Simulation summary

Formula	Space group	System	measured	Theory	Remark	Result
Tb2SeS	I41/amd	-	-	r2SCAN	-	density 7.87 g/cm3; energy relative to the most stable decomposition products 31 meV/atom; total density of states (TDOS) at EF 0.42 per eV per atom
W7Al	Im-3m	-	-	r2SCAN	-	ΔHf 0.1 eV atom⁻¹
Pb2ZrTiO6	I4mm	-	-	r2SCAN	-	net magnetization 0.0 μB per atom
Sr3Ge2P4	P21/c	temperature: 300	-	PBEsol	-	c-axis lattice thermal conductivity at room temperature (BTE, PBEsol) 4.33 W/m-K
Bi3ScSe6	P21/m	-	-	r2SCAN+rVV10	-	V/N 27 A^3/atom
CaSi2O5(201) slab	Pbam	-	-	r2SCAN	-	VBM depth below vacuum 7.0 eV
Ba5Si8O21	C2/c	-	Ba5Si8O21 (C2/c): density 3.93 g/cm³ (Eu-doped)	r2SCAN	-	density 3.88 g/cm3; energy relative to the most stable decomposition products 4 meV/atom; cohesive energy Ec 6.34 eV atom⁻¹
aluminium arsenite	R-3	-	-	HSE06	-	calculated direct gap Eg^dir 5.70 eV
Ba3SbBO3	P63/mmc	temperature: 900, bands: hse06, carriers: holes, doping: 19	-	strained cells' levels (r2SCAN, without spin-orbit coupling)	-	hole deformation potential 2.0 eV
La5AsS4(110) slab	I4/mmm	-	-	r2SCAN	-	specific surface energy 0.6 J m⁻²
huntite-type PrGa3(BO3)4	-	-	-	r2SCAN	-	ΔHf -2.6 eV atom⁻¹
Mn5Co6Ga	P-3m1	(01-12) surface	-	r2SCAN	-	WF 4.1 eV
TaCuAl	Amm2	-	-	r2SCAN, intrinsic part, bands filled at 300 K	-	σSH (r2SCAN, spin ∥ spin current) 251 ħ/e S/cm; spin Hall conductivity (r2SCAN) -143 ħ/e S/cm
La5IrSe4	I4/m	-	-	r2SCAN, with independent particles	-	thin-film extinction coefficient (k) at λ = 365 nm 1.09; refractive index n of the film at 365 nm 2.76
WMoB	Fmmm	(113) surface	-	PBEsol	-	specific surface energy 3.4 J m⁻²
MgHf4N5	I4/m	-	-	r2SCAN	-	density 11.86 g/cm3; energy relative to the most stable decomposition products 17 meV/atom; cohesive energy Ec 6.99 eV atom⁻¹; total density of states (TDOS) at EF 0.19 per eV per atom
orthorhombic distrontium silicide	-	carriers: holes	-	HSE06 with spin-orbit coupling where it matters, averaged at 300 K, over all directions	-	avg. mh* at the HSE06 level 0.669 m_e
LiSrIn4	Cmcm	-	-	r2SCAN	-	root-mean-square Fermi speed ⟨v_F²⟩^(1/2) 7.72 10⁵ m/s; a-axis plasma frequency 5.37 eV; plasma frequency along the b axis 4.42 eV; Drude plasma frequency for E ∥ c 3.57 eV
Ti3GeO8	C222	-	-	r2SCAN	-	high-frequency dielectric constant 5.42; lowest optical phonon frequency at Γ 126 cm^-1; max. Gamma-point phonon frequency (incl. LO/TO splitting) 851 cm^-1; lowest polar phonon frequency 170 cm^-1; static birefringence 1.28
MgHg2Se3	Imm2	-	-	r2SCAN, harmonic	-	frequency of the lowest-lying optic mode at the Brillouin-zone centre (r²SCAN, imaginary taken as negative) 22 cm^-1; highest Γ-point phonon frequency without LO-TO splitting (r2SCAN) 280 cm^-1; lowest r2SCAN vibrational frequency among modes that double the unit cell (negative for an imaginary mode) 19 cm^-1; maximum phonon energy ħω_max (r²SCAN) 292 cm^-1
ordered Hf0.5Ti0.5Ni3	P63/mmc	-	-	r2SCAN	-	B0 205 GPa
SnSb4O12	Pbcn	-	-	HSE06, on the structure from r2SCAN	-	ε∞ (HSE06) 3.19
MgZnTeSe	R3m	-	-	r2SCAN+rVV10	-	B0 49 GPa
TlV3O9	C2/c	window: 700 1400	-	r2SCAN	with a line 71% as strong at 987 cm⁻¹	wavenumber of the most intense Raman band in the 700–1400 cm⁻¹ region 820 cm^-1
half-Heusler titanium nickel stannide	F-43m	-	density 7.14 g/cm³ (AgAsMg type, powder, X-ray density)	r2SCAN+rVV10	-	density 7.34 g/cm3; energy relative to the most stable decomposition products -135 meV/atom; cohesive energy Ec 5.03 eV atom⁻¹
Cd4GeSe6	Cc	-	-	r2SCAN+rVV10	-	r2SCAN phonon thermal conductivity in the a direction at room temperature from Boltzmann transport theory 0.85 W/m-K; κ_lat,b (300 K, BTE, r2SCAN) 0.73 W/m-K; lattice thermal conductivity along [001] at room temperature obtained by solving the BTE with r2SCAN force constants 0.84 W/m-K; r2SCAN BTE mean free path Λ50 at 50% thermal conductivity accumulation at room temperature 60.3 nm; Tr(κL)/3 of the isotopically pure material at room temperature (BTE, r2SCAN functional) 0.81 W/m-K; Γ_4ph/Γ_total of heat-carrying phonons at room temperature (r2SCAN, BTE) 23.1 %
ZnAl2SnP4	I-42m	-	-	r2SCAN	-	B0 82 GPa
InIr2O6	P21/m	-	-	r2SCAN	-	max. atomic moment 0.20 Bohr magnetons; saturation magnetization 0.00 T; FM stabilisation energy against the most favourable competing order -4 meV per magnetic atom
YCu3Cr4O12	Im-3	-	-	r2SCAN+U	-	B0 235 GPa
Cs2Mg2W3O12	P213	gap: HSE06, wavelength: 450, height: 90	-	an index that was given by hand	with an index that was given by hand	minimum center-to-center spacing of two waveguides at a wavelength of 450 nm 1190 nm; maximum refractive index over all polarization directions at a wavelength of 450 nm 1.80
La4MgMo2O12	P-1	-	-	r2SCAN+U	-	ΔHf -3.1 eV atom⁻¹
divanadium phosphide	Pnma	-	-	r2SCAN	-	ρ(300 K) for 8 nm × 8 nm wire (r2SCAN, SOC-corrected where applicable) 50.8 μΩ·cm; Drude momentum relaxation time of electrons at room temperature in r2SCAN, with any spin-orbit coupling correction included 7.7 fs; phonon-limited resistivity at 77 K from the Ziman formula (r2SCAN, including any spin-orbit correction) 4.94 μΩ·cm; bare plasma frequency from the r2SCAN functional, after any correction for spin-orbit effects 3.67 eV; relative increase in electron-phonon resistivity with temperature at room temperature in r²SCAN (spin-orbit correction included, if any) 0.392 % per K; maximum-to-minimum directional resistivity ratio from r2SCAN with any spin-orbit coupling correction 1.36